Within r²SCAN+rVV10, one N2 molecule in vitreous SiO₂ (at the bottleneck of one simulation cell, within a ring of 7 Si and 7 O, centered 2.23 Å from the nearest atom of the unperturbed glass, shortest contact N···O 2.54 Å) (remark: a learned potential made the glass) is found to have a diffusion jump length λ of 4.7 Å, a max. net displacement of a matrix atom in the diffusion jump of 0.1 Å, an activation energy for that single hop out of the shallower well (coarser computational settings) of 0.66 eV and a migration energy Em for that individual jump from its deeper side, computed with coarser settings of 1.00 eV.
Within harmonic transition-state theory on RPBE//rev-vdW-DF2, the CH₂C(C)CCH* → CH₂CC* + CHC* step on ruthenium/silicon-terminated CsCl-type RuSi(110) is found to have a log10 of the forward rate constant in s⁻¹ at 200 °C of 1.1, a log10 of the forward rate constant in s⁻¹ at 300 °C of 3.4, a log10 of the forward rate constant in s⁻¹ at 400 °C of 5.0 and a log10 of the reverse rate coefficient in s⁻¹ per surface site at 300 °C, for unit coverages of the reacting species of 1.3.
Within rev-vdW-DF2//r²SCAN+rVV10, the reaction AsH3(g) → AsH2* + H* (dissociative adsorption) at two neighbouring top atoms (bare Si and bare Si) on otherwise H-terminated Si(111) (slab model with a 1.15 nm² lateral cell) (remark: not checked against measurements) is found to have an E_ads before reaction (negative = bound) of -0.84 eV and a reaction energy relative to the separated reactants of -2.75 eV.
Within RPBE, interstitial N at the coincidence interface of RuAl(110) with N-terminated TiN(111) (interfacial solute density of one atom per 1.64 nm², 13:21 surface cells in coincidence at 11.3°, TiN side strained by 1.7% and -1.2%) (remark: the same calculation in r2SCAN missed its lab check; an idealized interface, with no sites tried inside the TiN) is found to have a solute-induced change in the work of separation per solute atom in the Rice-Wang model, solute on the RuAl side after fracture (negative = embrittling) of -1.36 eV.
Within optB86b-vdW, a 5-layer stack of BN in Ab Bc Cb Ba Ab stacking (sites labeled bottom to top, uppercase for anions and lowercase for cations) (remark: not checked against measurements) is found to have a V_2 − V_1 (mean electrostatic potential at each layer's atoms, layers numbered from the bottom) of 161.3 mV, a V_3 − V_2 (mean electrostatic potential at each layer's atoms, layers numbered from the bottom) of 8.0 mV, a V_4 − V_3 (mean electrostatic potential at each layer's atoms, layers numbered from the bottom) of 139.6 mV and a V_5 − V_4 (mean electrostatic potential at each layer's atoms, layers numbered from the bottom) of -19.2 mV.
CO adsorbate on the silicon-terminated (112) face of tetragonal-phase WSi₂ was studied in detailed balance with unit sticking on optB88-vdW//rev-vdW-DF2 (remark: the same calculation in rev-vdW-DF2 missed its lab check on binding energies), where its desorption rate constant at 200 °C, log10(k/s⁻¹) equals 7.9, its desorption rate constant at 300 °C, log10(k/s⁻¹) equals 9.3 and its desorption rate constant at 400 °C, log10(k/s⁻¹) equals 10.2.
carbon (Fd3̄m) (relaxed [100] tensile loading at a fixed hydrostatic pressure of 4 GPa, with the pressurized crystal as the stress and strain reference) was studied in r2SCAN meta-GGA, where its min. phonon freq. (20% tensile strain, small-supercell q-points, excl. Γ acoustic modes, imaginary if < 0) equals 16.18 THz, its min. phonon freq. (27.5% tensile strain, small-supercell q-points, excl. Γ acoustic modes, imaginary if < 0) equals 12.00 THz and its min. phonon freq. (30% tensile strain, small-supercell q-points, excl. Γ acoustic modes, imaginary if < 0) equals 9.24 THz.
Within r2SCAN meta-GGA, Al on Cu's site paired with one Cu vacancy in CuAl (C2/m) (cell with β = 125°) (remark: not checked against measurements; a lower path may exist) is found to have an activation volume for migration along the a axis of 2.5 Å^3, a Vineyard attempt frequency along a of 27 THz and an imaginary mode frequency at the transition state (absolute value), hop along a of 3.3 THz.
Within r2SCAN meta-GGA, an O atom (bonded to 2 In and 1 Ga at 1.81 to 2.18 Å) in amorphous InGaZnO₄ with a low mass density of 5.53 g cm⁻³ (quenched sample no. 8, free of defects) (remark: such values missed their lab check; a learned potential made the glass; the sign means little, as η is near 1) is found to have a C_Q(¹⁷O) of 5.06 MHz and an EFG tensor asymmetry of 0.90.
MoF₅(ads) → MoF₄(ads) + F(ads) on Si-terminated Mo₃Si(110) was studied in harmonic transition-state theory on RPBE//rev-vdW-DF2 (remark: further bonds break past the saddle), where its log10 of the forward rate constant in s⁻¹ at 200 °C equals 12.0, its log10 of the forward rate constant in s⁻¹ at 300 °C equals 12.2, its log10 of the forward rate constant in s⁻¹ at 400 °C equals 12.3 and its log10 γ at 300 °C, γ = reaction probability per gas-surface collision equals 0.0.
Within r2SCAN meta-GGA, O-deficient site (V_O) with added H close to the a-HfO₂/a-In₃GaZn₂O₈ interface (0.1 Å into the a-HfO₂ from interface 1) (remark: one site in one model; a lower structure may be missing; the passivant doesn't stay bonded at the defect; includes a wider rearrangement of the stack; not checked against measurements) is found to have a H binding energy relative to interstitial H 5.6 Å into a-HfO₂, positive if bound, EF at the VBM of a-In₃GaZn₂O₈ of 0.85 eV and a hydrogen binding energy with respect to interstitial H 5.6 Å into amorphous HfO₂ (positive = bound), Fermi level at the conduction-band minimum of amorphous In₃GaZn₂O₈ of 0.85 eV.
Within rev-vdW-DF2, removal of the CH₃NC(CH₃)NCH₂ ligand from adsorbed Ru(CH₃NC(CH₃)NCH₂) on Ru(0001) to form Ru* + CH₃NC(CH₃)NCH₂* is found to have a ruthenium-nitrogen distance in the activated complex (bond being broken) of 2.44 Å, a ν‡ (magnitude of the imaginary frequency, fixed slab) of 79 cm^-1, a net Bader charge of the adsorbate at the transition state of -0.57 e and a zero-point vibrational energy correction to the forward reaction barrier of 0.02 eV.
Within r²SCAN+rVV10, the reaction Ga* + 3 F* + 3 Al(CH3)3(g) → Ga vacancy + Ga(CH3)3(g) + 3 AlF(CH3)2(g) at a top Ga atom (originally bonded to 5 F) on amorphous form of GaF₃ (periodic surface cell, 1.39 nm² in area) (remark: this method missed its lab check on which materials etch; one site of one small amorphous model) is found to have an overall reaction energy, normalized per atom removed of -0.37 eV.
A C atom (bonded to 2 H, C and Al, and to Mo of the surface; one of 3 alike) of intact adsorbed AlEt3 on bare Mo(110) (coverage 0.89 per nm²) was studied in PBEsol ΔSCF on r²SCAN+rVV10 geometries (remark: not checked against measurements; at best metastable, as a reacted form is lower), where its core-level C 1s binding-energy shift (relative to C bonded to 2 H, C and Al in gaseous AlEt3, after adding the adsorbate-free surface's work function) equals -1.06 eV.
Within ωB97M-V/SMD//B3LYP-D4 with no outer waters, [Zn(HO₂)(OH)(H₂O)₃] in water (distorted trigonal bipyramidal, singlet, ligand bound by 1 O, protonated at O; ligand, in any protonation state: peroxide) is found to have a Wiberg bond index between Zn and the ligand O atom of 0.20, a Zn–OH Wiberg bond index of 0.25, a lowest Zn–OH2 Wiberg bond index of 0.07 and a Zn–H₂O Wiberg bond order (highest value) of 0.10.
Within harmonic transition-state theory on rev-vdW-DF2, NH₃* + Br* → NH₂* + HBr* over the Al-terminated γ-TiAl (110) surface (remark: this method missed its lab check on barriers) is found to have a log10 of the reverse rate coefficient in s⁻¹ per surface site at 300 °C, for unit coverages of the reacting species of 8.4.
a regular Ge-O bond near the interface of GeO2 on Ge(001) (1.4 Å into the amorphous GeO2 from interface 1, total charge 0, reaction: Ge-O + HF → Ge-F + H-O) was studied in RPBE (remark: one path at one site in one model; may include a change elsewhere in the stack; the bonds that change differ from those named; more than one step, with one saddle converged; not checked against measurements), where its activation energy of the reverse reaction equals 0.42 eV.
CH₃C(O)CHC(CH₂)O adsorbed at the (011) face of PtSi with Si termination (axis convention b < a < c) was studied in RPBE//rev-vdW-DF2 (remark: the same calculation in rev-vdW-DF2 missed its lab check), where its E_f [CH₄(g)/H₂O(g)/H₂(g) reference] equals 5.56 eV.
Within HSE06 on r²SCAN+rVV10 geometries, polar orthorhombic (Pca21) ZrO₂ with In on 6.25% of the cation sites and Nb on 6.25% of the cation sites (σ = 0, Zr₂₈In₂Nb₂O₆₄ SQS (one configuration), lowest path found for P reversal of 32 f.u., no constraint on the path) (remark: not checked against measurements; its saddle is one of uniform reversal) is found to have a ferroelectric switching barrier of 33.2 meV per formula unit.
Within HSE06-D3(BJ)//r²SCAN+rVV10, tricarbonyl(trimethylenemethane)ruthenium adsorbed on a full inhibitor layer of (dimethylamino)trimethylsilane (bound by SiMe3(NMe2) + H* → SiC3H9* + C2H7N; 3.9 per nm²), less one molecule per cell, on amorphous Ta2O5 with 4.7 OH per nm² (1.27 nm² cell) (remark: not checked against measurements; one patch of a glass that a learned potential made; the slab has a lower form) is found to have a non-dissociative adsorption energy (negative if bound) of -0.55 eV.
Within r2SCAN meta-GGA, the Σ55 (9-52)[11-2] symmetric tilt grain boundary in fcc Cu (remark: not checked against measurements; may depend on the cell's size) is found to have a work of separation (W_sep) of 2.95 J m-2.
Within optB86b-vdW on r²SCAN geometries, Cu diffusing by the vacancy mechanism in ruthenium monoaluminide (Pm3̄m) (on the Al sublattice, in a pair with one Al vacancy) (remark: not checked against measurements; a structure wasn't relaxed in its final electronic state; an upper bound; activation energies built on it missed their lab check) is found to have a 3D migration barrier of 3.07 eV and a highest saddle-point energy for solute jumps, relative to the most stable solute–vacancy pair of 1.10 eV.
Within LAK + Landauer transport, the Σ97 (978)[11-2] symmetric tilt grain boundary in bcc W (remark: the same calculation in r2SCAN missed its lab check) is found to have an ASR (area-specific resistance) of 1.75 fΩ m², an average electron reflection coefficient of 56.3 % and an area-normalised Landauer conductance, G/A of 0.3213 ×10¹⁵ S/m².
Within ωB97M(2)//PBE0-D3(BJ), the gas-phase reaction TaF4(NEt2) → TaHF4 + EtN=CHMe (remark: not checked against measurements; the saddle lies below the separated products) is found to have an enthalpy of activation at 298 K (one step) of 169.8 kJ mol⁻¹.